DFT results

r2SCAN + Boltzmann transport with a constant relaxation time run on ZrNiAl-type LaPdSn, relaxed using the r2SCAN functional (remark: this method missed its lab check on Hall coefficients for a constant mean free path; so anisotropic that a polycrystal's value can lie far from the mean) finished: normal Hall coefficient at 295 K (low field along a, negative for n-type conduction) = 6.85 ×10⁻¹⁰ m³/C, 295 K low-field ordinary Hall coefficient (B along c, electrons negative, holes positive) = -24.6 ×10⁻¹⁰ m³/C, orientation-averaged normal Hall coefficient at 295 K (low field, negative for n-type conduction) = -3.63 ×10⁻¹⁰ m³/C
r2SCAN with spin–orbit coupling + Boltzmann transport with a constant mean free path run on Pd5CdAs in P4/mmm, r2SCAN structure (remark: the same calculation in r2SCAN missed its lab check; a component's sign depends on the scattering that is assumed) finished: normal Hall coefficient at 295 K (low field along a, negative for n-type conduction) = 3.74 ×10⁻¹⁰ m³/C, 295 K low-field ordinary Hall coefficient (B along c, electrons negative, holes positive) = 0.178 ×10⁻¹⁰ m³/C, orientation-averaged normal Hall coefficient at 295 K (low field, negative for n-type conduction) = 2.55 ×10⁻¹⁰ m³/C
HSE06 + Boltzmann transport with a constant relaxation time run on ThCr2Si2-type SrCo2Si2 in I4/mmm, relaxed using the r2SCAN functional (remark: the same calculation in r2SCAN missed its lab check on Hall coefficients for a constant mean free path; the mean Hall coefficient's sign depends on the scattering that is assumed) finished: normal Hall coefficient at 295 K (low field along a, negative for n-type conduction) = 5.63 ×10⁻¹⁰ m³/C, 295 K low-field ordinary Hall coefficient (B along c, electrons negative, holes positive) = -2.05 ×10⁻¹⁰ m³/C, orientation-averaged normal Hall coefficient at 295 K (low field, negative for n-type conduction) = 3.07 ×10⁻¹⁰ m³/C
HSE06 + Boltzmann transport with a constant relaxation time run on Ag1 P1 Pd5 in P4/mmm, relaxed using the r2SCAN functional (remark: the same calculation in r2SCAN missed its lab check on Hall coefficients for a constant mean free path) finished: normal Hall coefficient at 295 K (low field along a, negative for n-type conduction) = -1.80 ×10⁻¹⁰ m³/C, 295 K low-field ordinary Hall coefficient (B along c, electrons negative, holes positive) = -1.33 ×10⁻¹⁰ m³/C, orientation-averaged normal Hall coefficient at 295 K (low field, negative for n-type conduction) = -1.64 ×10⁻¹⁰ m³/C
PBEsol + Boltzmann transport with a constant mean free path run on Cr3Si-type Nb3Pt, relaxed using the r2SCAN functional (remark: the same calculation in r2SCAN missed its lab check; the lattice has imaginary phonons at 295 K in one or more functionals; the mean Hall coefficient's sign depends on the scattering that is assumed) finished: initial slope dρ_H/dB of the ordinary Hall resistivity at 295 K (negative if electron-like) = -1.92 ×10⁻¹⁰ m³/C
r2SCAN + Boltzmann transport with a constant mean free path run on rock-salt ScSe, relaxed using the r2SCAN functional (remark: this method missed its lab check; the lattice has imaginary phonons at 295 K in one or more functionals) finished: initial slope dρ_H/dB of the ordinary Hall resistivity at 295 K (negative if electron-like) = -2.00 ×10⁻¹⁰ m³/C
LAK + Boltzmann transport with a constant relaxation time run on delafossite CoPdO2, relaxed using the r2SCAN functional (remark: the same calculation in r2SCAN missed its lab check on Hall coefficients for a constant mean free path; the mean Hall coefficient's sign depends on the scattering that is assumed; so anisotropic that a polycrystal's value can lie far from the mean; numerically unsure, as it hardly conducts in one direction) finished: normal Hall coefficient at 295 K (low field along a, negative for n-type conduction) = 2.29 ×10⁻¹⁰ m³/C, 295 K low-field ordinary Hall coefficient (B along c, electrons negative, holes positive) = -2.64 ×10⁻¹⁰ m³/C, orientation-averaged normal Hall coefficient at 295 K (low field, negative for n-type conduction) = 0.646 ×10⁻¹⁰ m³/C
r2SCAN + Boltzmann transport with a constant mean free path run on Rh1 Sn1 Y1 in P-62m, relaxed using the r2SCAN functional (remark: this method missed its lab check; a component's sign depends on the scattering that is assumed; so anisotropic that a polycrystal's value can lie far from the mean) finished: normal Hall coefficient at 295 K (low field along a, negative for n-type conduction) = -0.327 ×10⁻¹⁰ m³/C, 295 K low-field ordinary Hall coefficient (B along c, electrons negative, holes positive) = 11.5 ×10⁻¹⁰ m³/C, orientation-averaged normal Hall coefficient at 295 K (low field, negative for n-type conduction) = 3.61 ×10⁻¹⁰ m³/C
LAK + Boltzmann transport with a constant relaxation time run on Pt2Si in I4/mmm, r2SCAN structure (remark: the same calculation in r2SCAN missed its lab check on Hall coefficients for a constant mean free path; the mean Hall coefficient's sign depends on the scattering that is assumed; so anisotropic that a polycrystal's value can lie far from the mean) finished: normal Hall coefficient at 295 K (low field along a, negative for n-type conduction) = -0.753 ×10⁻¹⁰ m³/C, 295 K low-field ordinary Hall coefficient (B along c, electrons negative, holes positive) = 0.572 ×10⁻¹⁰ m³/C, orientation-averaged normal Hall coefficient at 295 K (low field, negative for n-type conduction) = -0.311 ×10⁻¹⁰ m³/C
r2SCAN with spin–orbit coupling + Boltzmann transport with a constant relaxation time run on spinel CuRh2S4 in Fd-3m, relaxed using the r2SCAN functional (remark: the same calculation in r2SCAN missed its lab check on Hall coefficients for a constant mean free path; the mean Hall coefficient's sign depends on the scattering that is assumed) finished: initial slope dρ_H/dB of the ordinary Hall resistivity at 295 K (negative if electron-like) = -6.23 ×10⁻¹⁰ m³/C
HSE06 + Boltzmann transport with a constant mean free path run on TiAl3-type TaGa3, relaxed using the r2SCAN functional (remark: the same calculation in r2SCAN missed its lab check; the mean Hall coefficient's sign depends on the scattering that is assumed) finished: normal Hall coefficient at 295 K (low field along a, negative for n-type conduction) = -14.9 ×10⁻¹⁰ m³/C, 295 K low-field ordinary Hall coefficient (B along c, electrons negative, holes positive) = 30.1 ×10⁻¹⁰ m³/C, orientation-averaged normal Hall coefficient at 295 K (low field, negative for n-type conduction) = 0.122 ×10⁻¹⁰ m³/C
PBEsol + Boltzmann transport with electron-phonon scattering run on rock-salt ScS (remark: the same calculation in r2SCAN missed its lab check on Hall coefficients for a constant mean free path) finished: initial slope dρ_H/dB of the ordinary Hall resistivity at 295 K (negative if electron-like) = -1.54 ×10⁻¹⁰ m³/C, Hall mobility limited by electron-phonon scattering at T = 295 K = 6.1 cm2/V·s
r2SCAN + Boltzmann transport with a constant relaxation time run on hexagonal TaSi2, relaxed using the r2SCAN functional (remark: this method missed its lab check on Hall coefficients for a constant mean free path; the mean Hall coefficient's sign depends on the scattering that is assumed) finished: normal Hall coefficient at 295 K (low field along a, negative for n-type conduction) = -1.79 ×10⁻¹⁰ m³/C, 295 K low-field ordinary Hall coefficient (B along c, electrons negative, holes positive) = 3.79 ×10⁻¹⁰ m³/C, orientation-averaged normal Hall coefficient at 295 K (low field, negative for n-type conduction) = 0.069 ×10⁻¹⁰ m³/C
LAK + Boltzmann transport with a constant mean free path run on Cu2 Si2 Y1 in I4/mmm, relaxed using the r2SCAN functional (remark: the same calculation in r2SCAN missed its lab check) finished: normal Hall coefficient at 295 K (low field along a, negative for n-type conduction) = 3.93 ×10⁻¹⁰ m³/C, 295 K low-field ordinary Hall coefficient (B along c, electrons negative, holes positive) = 2.42 ×10⁻¹⁰ m³/C, orientation-averaged normal Hall coefficient at 295 K (low field, negative for n-type conduction) = 3.43 ×10⁻¹⁰ m³/C
LAK + Boltzmann transport with a constant mean free path run on AgAuTe4 in P2/c, r2SCAN structure, axes b < a < c (remark: the same calculation in r2SCAN missed its lab check; without dispersion, so weakly bound layers or chains may lie too far apart; its Fermi surface is small, so slight doping could change this greatly; it has a gap, or nearly one, in some functional, so may be no metal; so anisotropic that a polycrystal's value can lie far from the mean) finished: orientation-averaged normal Hall coefficient at 295 K (low field, negative for n-type conduction) = 204 ×10⁻¹⁰ m³/C
PBEsol + Boltzmann transport with a constant relaxation time run on Ni1 Sn3 Sr1 in I4mm, relaxed using the r2SCAN functional (remark: the same calculation in r2SCAN missed its lab check on Hall coefficients for a constant mean free path; a component's sign depends on the scattering that is assumed) finished: normal Hall coefficient at 295 K (low field along a, negative for n-type conduction) = 3.98 ×10⁻¹⁰ m³/C, 295 K low-field ordinary Hall coefficient (B along c, electrons negative, holes positive) = 4.89 ×10⁻¹⁰ m³/C, orientation-averaged normal Hall coefficient at 295 K (low field, negative for n-type conduction) = 4.29 ×10⁻¹⁰ m³/C
LAK + Boltzmann transport with a constant mean free path run on mitrofanovite Pt3Te4, relaxed using the r2SCAN functional (remark: the same calculation in r2SCAN missed its lab check; without dispersion, so weakly bound layers or chains may lie too far apart; so anisotropic that a polycrystal's value can lie far from the mean) finished: normal Hall coefficient at 295 K (low field along a, negative for n-type conduction) = 4.55 ×10⁻¹⁰ m³/C, 295 K low-field ordinary Hall coefficient (B along c, electrons negative, holes positive) = 4.96 ×10⁻¹⁰ m³/C, orientation-averaged normal Hall coefficient at 295 K (low field, negative for n-type conduction) = 4.69 ×10⁻¹⁰ m³/C
HSE06 + Boltzmann transport with a constant relaxation time run on NbRu in P4/mmm, r2SCAN structure (remark: the same calculation in r2SCAN missed its lab check on Hall coefficients for a constant mean free path; the lattice has imaginary phonons at 295 K in one or more functionals; the mean Hall coefficient's sign depends on the scattering that is assumed) finished: normal Hall coefficient at 295 K (low field along a, negative for n-type conduction) = 0.161 ×10⁻¹⁰ m³/C, 295 K low-field ordinary Hall coefficient (B along c, electrons negative, holes positive) = 0.548 ×10⁻¹⁰ m³/C, orientation-averaged normal Hall coefficient at 295 K (low field, negative for n-type conduction) = 0.290 ×10⁻¹⁰ m³/C
r2SCAN + Boltzmann transport with electron-phonon scattering run on fluorite-type PtGa2 in Fm-3m (remark: this method missed its lab check on Hall coefficients for a constant mean free path) finished: initial slope dρ_H/dB of the ordinary Hall resistivity at 295 K (negative if electron-like) = 1.56 ×10⁻¹⁰ m³/C, Hall mobility limited by electron-phonon scattering at T = 295 K = 15 cm2/V·s
LAK + Boltzmann transport with a constant mean free path run on C15 Laves phase BaPd2 in Fd-3m, relaxed using the r2SCAN functional (remark: the same calculation in r2SCAN missed its lab check; the mean Hall coefficient's sign depends on the scattering that is assumed) finished: initial slope dρ_H/dB of the ordinary Hall resistivity at 295 K (negative if electron-like) = -28.4 ×10⁻¹⁰ m³/C
r2SCAN with spin–orbit coupling + Boltzmann transport with a constant mean free path run on Cu2 In1 Lu2 in P4/mbm, relaxed using the r2SCAN functional (remark: the same calculation in r2SCAN missed its lab check; so anisotropic that a polycrystal's value can lie far from the mean) finished: normal Hall coefficient at 295 K (low field along a, negative for n-type conduction) = 1.96 ×10⁻¹⁰ m³/C, 295 K low-field ordinary Hall coefficient (B along c, electrons negative, holes positive) = 1.19 ×10⁻¹⁰ m³/C, orientation-averaged normal Hall coefficient at 295 K (low field, negative for n-type conduction) = 1.70 ×10⁻¹⁰ m³/C
r2SCAN with spin–orbit coupling + Boltzmann transport with a constant relaxation time run on Pt1 Si1 Sr1 in P2_13, relaxed using the r2SCAN functional (remark: the same calculation in r2SCAN missed its lab check on Hall coefficients for a constant mean free path) finished: initial slope dρ_H/dB of the ordinary Hall resistivity at 295 K (negative if electron-like) = 9.98 ×10⁻¹⁰ m³/C
r2SCAN with spin–orbit coupling + Boltzmann transport with a constant relaxation time run on NaCl-type LaSb, relaxed using the r2SCAN functional (remark: the same calculation in r2SCAN missed its lab check on Hall coefficients for a constant mean free path; without dispersion, so weakly bound layers or chains may lie too far apart; its Fermi surface is small, so slight doping could change this greatly) finished: initial slope dρ_H/dB of the ordinary Hall resistivity at 295 K (negative if electron-like) = -91.2 ×10⁻¹⁰ m³/C
r2SCAN with spin–orbit coupling + Boltzmann transport with a constant mean free path run on Ti2TlC MAX phase, relaxed using the r2SCAN functional (remark: the same calculation in r2SCAN missed its lab check; so anisotropic that a polycrystal's value can lie far from the mean) finished: normal Hall coefficient at 295 K (low field along a, negative for n-type conduction) = 3.07 ×10⁻¹⁰ m³/C, 295 K low-field ordinary Hall coefficient (B along c, electrons negative, holes positive) = 4.45 ×10⁻¹⁰ m³/C, orientation-averaged normal Hall coefficient at 295 K (low field, negative for n-type conduction) = 3.53 ×10⁻¹⁰ m³/C